formula	symmetry	system	theory	remark	result
tetragonal NiSc5Mg4	P4/mmm, #123	cadmium substitutional on magnesium (site 1 of 2), dopant: Cd, 25%	DFT (r2SCAN)	doubtful: a missing or small moment may come from starting with too little spin, or none	total spin moment per cell 0.002 μB; largest on-site spin moment 0.000 μB
(110) cubic NiInSb surface	F-43m, #216	6.6 Å thick film	DFT-LDA	-	surface formation energy 1.0 J m-2
trigonal ZnCd7Te8	P3m1, #156	-	hybrid DFT (HSE06)	-	unit-cell parameter a 4.596 Å; c 30.23 Å
tetragonal Al2CoTi	P4/mmm, #123	neutral vacancy on the aluminum sublattice, simulation box of 32 atoms	hybrid DFT (HSE06)	-	density of states within about 0.4 eV of the Fermi energy 0.471 states/eV per atom
orthorhombic Sn5Ge9	Imm2, #44	arsenic substitutional on germanium (site 7 of 9), substituted fraction x = 1/18	DFT (PBEsol)	-	density of states within about 0.4 eV of the Fermi energy 0.184 states/eV per atom
NiAs-type AlAs	P63/mmc, #194	germanium substitutional on aluminum, substituted fraction x = 1/24	DFT (r2SCAN)	-	density of states within about 0.4 eV of the Fermi energy 0.198 states/eV per atom
HfZr2TaS8	C2/m	Bi substituting for S (site 3 of 4), 1 in 16	rVV10	-	substitutional energy 3.2 eV
Ba6CaMg	I4/mmm	-	DFT (PBEsol)	without LO-TO splitting	highest optical phonon frequency at Γ 141 1/cm
monoclinic Tl4C2SeS5	C2, #5	-	mBEEF	doubtful	electron band mass 2.26 m₀
orthorhombic Al3Ga4P7	Imm2, #44	germanium substitutional on gallium (site 1 of 2), substituted fraction x = 1/8	MACE-MPA-0 (machine-learned potential)	-	substitutional energy 1.3 eV
MnNi3	R-3m	(0001) surface, 10.1 Å film	DFT (PBEsol)	-	surface formation energy 2.4 J m-2
beta-HgS	F-43m, #216	gold substitutional on mercury, substituted fraction x = 1/27	hybrid DFT (HSE06)	doubtful: the run may have ended in a false, metastable or unconverged electronic or spin state	total spin moment per cell 3 μB; largest on-site spin moment 0.287 μB